Simulation summary

With r²SCAN, we obtain for Fe on the Co site (site 1 of 2) in Ga2NiCo2IrMn2 (P-4m2, tetragonal) (1 in 8) a substitutional energy of 0.88 eV.
Calculations on Te on the I site in LaFBrI (R3m, rhombohedral) (1 in 7) with LDA (remark: doubtful: it includes the strain energy of another functional's geometry) yield a substitutional energy of 2.74 eV.
With LDA, we obtain for Al on the Zn site in magnesium cadmium zinc telluride (MgCd2ZnTe4) (Pm, monoclinic) (1 in 4) (remark: doubtful: it includes the strain energy of another functional's geometry) a substitutional energy of 0.64 eV.
With r2SCAN+SOC, we obtain for Zn on the Al site (site 1 of 3) in gallium aluminum antimonide (GaAl3Sb4) (Cc, monoclinic) (1 in 12) (remark: doubtful: it includes the strain energy of another functional's geometry) a substitutional energy of 0.65 eV.